First-principles data

L12 TiZn₃; r²SCAN; electronic density of states at the Fermi level N(EF): 0.62 per eV per atom
trigonal Ba₃YbTa₂O₉ (P-3m1); r²SCAN; solar absorptance of an opaque sample: 87 %; light transmittance τv of a 10 nm layer: 91 %; hyperbolic bandwidth: 0.00 eV; average interband contribution to Im(ε) in the 800–2500 nm range: 3.4
hexagonal CrMoSe₂S₂ (P-6m2); r2SCAN+rVV10; Cr 3d PDOS per atom integrated over occupied states: 5.0; centroid of the occupied Cr 3d PDOS (E_VBM = 0): -2.24 eV; Mo 4d PDOS per atom integrated over occupied states: 5.1; centroid of the occupied Mo 4d PDOS (E_VBM = 0): -3.53 eV; Se 4p PDOS per atom integrated over occupied states: 4.3; centroid of the occupied Se 4p PDOS (E_VBM = 0): -3.13 eV
Cs4LiCa3Br12 (Im-3m); r2SCAN+rVV10; average volume of cesium atoms by Bader partitioning: 40.6 Å3; average volume of lithium atoms by Bader partitioning: 3.9 Å3; average volume of calcium atoms by Bader partitioning: 13.0 Å3; average volume of bromine atoms by Bader partitioning: 41.1 Å3
hexagonal YAu₂Sn (P6₃/mmc); r²SCAN; calculated band gap with SOC: 0.00 eV
monoclinic Hf₆Ni₂N (C2/m); r²SCAN; Hf 5d PDOS per atom integrated over occupied states: 3.0; Hf 5d-band center vs. EF (occupied states): -2.04 eV; Ni 3d PDOS per atom integrated over occupied states: 8.8; Ni 3d-band center vs. EF (occupied states): -2.58 eV; N 2p PDOS per atom integrated over occupied states: 4.1; N 2p-band center vs. EF (occupied states): -5.22 eV
hexagonal Sc₄C₂TeSe (P-6m2); r²SCAN; Te 5p PDOS per atom integrated over occupied states: 4.6; Te 5p-band center vs. EF (occupied states): -3.46 eV; Se 4p PDOS per atom integrated over occupied states: 4.8; Se 4p-band center vs. EF (occupied states): -3.97 eV
tetragonal ordered Zr₂Ga₀.₅Al₀.₅ (P4/mcc); r²SCAN; plasma frequency: 3.61 eV; rms band velocity at the Fermi level: 3.52 ×10⁵ m/s; product of resistivity and mean free path: 14.3 ×10⁻¹⁶ Ω m²; lowest plasma frequency ωp: 3.18 eV; ωp,max: 4.33 eV; ρ0λ along the best axis: 10.5 ×10⁻¹⁶ Ω m²
orthorhombic Y₃Sn₅Bi₂ (Cmmm); r2SCAN+rVV10; worst-axis resistivity scaling figure of merit ρ0 × λ: 38.2 ×10⁻¹⁶ Ω m²
Zn2InGa3 (C2/m); r²SCAN; C_abs/V of a small sphere in water (400–700 nm): 7.0 μm²/μm³; C_abs/V of a small sphere in water (700–1350 nm): 2.1 μm²/μm³
monoclinic Y₂CuAl₂ (C2/m); r²SCAN; interband imaginary permittivity ε″ at 0.5 eV: 64; interband imaginary permittivity ε″ at 0.75 eV: 48; interband imaginary permittivity ε″ at 1 eV: 37; interband imaginary permittivity ε″ at 1.25 eV: 28; interband imaginary permittivity ε″ at 1.5 eV: 22; interband imaginary permittivity ε″ at 2 eV: 13
orthorhombic MgBeTe₂ (Pmn2₁); r2SCAN+rVV10 shifted to the HSE06 gap; calculated offset of the absorption onset above the band gap: 1.03 eV; energy at which direct absorption first reaches 10 per micrometre: 4.16 eV; direct absorption coefficient at 589 nm: 0.00 per μm; photovoltaic efficiency limit of a 0.5 μm film from direct optical transitions: 0.5 %
monoclinic Ta₇Mo (C2/m); r²SCAN; real part of the dielectric function at 633 nm: -1.2; ε2 at 633 nm: 12
monoclinic Fr₃Mn₂Cl₈ (C2/m); HSE; calculated band gap: 0.00 eV
tetragonal YSc₄Ni₅ (P4/mmm); r²SCAN; electronic density of states at the Fermi level N(EF): 0.58 per eV per atom
monoclinic HfNbFeSi₂ (C2/m); r²SCAN; net magnetization: 0.00 Bohr magnetons per atom